Computed values

HSE06@PBE gives gold on the magnesium site (Au_{Mg}) (site 3 of 3) in ZnMg5O6 (space group C2/m, monoclinic) (x_Au = 10%) (remark: doubtful) a calculated largest energy gap near the Fermi level of 1.537 eV.
r2SCAN meta-GGA gives the (100) tetragonal YOCl surface (space group P4/nmm, tetragonal) (9.8 Å slab) a calculated electronic band gap of 4.88 eV.